Simulation summary

RS-DDH predicts that the neutral fluorine vacancy (V_{F}) (site 2 of 2) in PbLi2F6 (R3, no. 146) (periodic cell with 36 atoms) (remark: doubtful) has a computed widest gap near the Fermi level of 3.990 eV.
PET-OMAD-S (machine-learned potential) predicts that aluminum-site gallium (Ga_{Al}) (site 6 of 6) in Al6N2P3As (Cm, no. 8) (1-in-18 replacement) has a substitution energy of 0.69 eV.
PBEsol+D3(BJ) predicts that Ag4In2B2PSe7 (P1) (close pair) (remark: doubtful: it includes the strain energy of another functional's geometry) has an interaction energy of the pair (negative for attraction) of 0.031 eV.
N12 gives tungsten-site zirconium (Zr_{W}) in WTa6Ti (Pm-3, no. 200) (1-in-4 replacement) a density of states within about 0.4 eV of the Fermi level of 1.050 states/eV per atom.